Formula & Symmetry & System & Functional & Remark & Result \\
\hline
ZrRuP & Pnma & - & LDA & doubtful: it includes the strain energy of another functional's geometry & E_f -1.22 eV atom⁻¹ \\
3C-SiC (110) surface & F-43m, No. 216 & 10.9-Å-thick slab passivated with hydrogen & optB88-vdW & - & electron affinity (EA) 3.26 eV \\
Na2Au & I4/mcm & (101) surface, 11.2 Å film & PBE & - & γ_surf 0.34 J/m2 \\
monoclinic Cu2GeS3 & Cc, No. 9 & - & r2SCAN+D3(BJ)-ATM & - & average volume per atom 18.0 Å3/atom \\
LuAu2In & Fm-3m & Pd substituting for Au, 1 in 16 & r²SCAN & - & unit cell dimension a 6.851 angstrom; average of the 8 shortest interatomic distances from the doping site 2.943 angstrom; atomic volume change ΔΩ/Ω_0 -0.498 % \\
trigonal ordered In0.25Ga0.75Se0.5S0.5 & P3m1, No. 156 & - & HSE06@PBE & - & computed band-gap energy 1.58 eV \\
rhombohedral ordered Sn0.25Si0.25Ge0.5 & R3m, No. 160 & Al dopant on a Si site, 1/7 substitution & PBE & - & ΔE_sub -0.22 eV \\
cubic ordered Na0.5Li0.5Pt2 & F-43m, No. 216 & Mg dopant on a Na site, 1/4 substitution & PBE & - & unit cell dimension a 7.498 angstrom; average of the 16 shortest interatomic distances from the doping site 3.135 angstrom; atomic volume change ΔΩ/Ω_0 -0.478 % \\
rhombohedral NaLaOSe & R3m, No. 160 & - & SevenNet-0+D3(BJ) (machine-learned potential) & - & E_f -2.21 eV atom⁻¹ \\
LaH3 & Fm-3m & (110) surface, 7.8 Å film & PBE & - & electron affinity (EA) 2.03 eV \\
trigonal ordered Cs0.5K0.5Br (11-20) surface & P-3m1, No. 164 & 7.1 Å thick film & vdW-DF2 & - & computed band-gap energy 3.84 eV \\
orthorhombic ordered Sc0.25Al0.75N & Pmm2, No. 25 & Sn dopant on an Al site (site 2 of 2), 1/12 substitution & r²SCAN & doubtful: it includes the strain energy of another functional's geometry & ΔE_sub 4.96 eV \\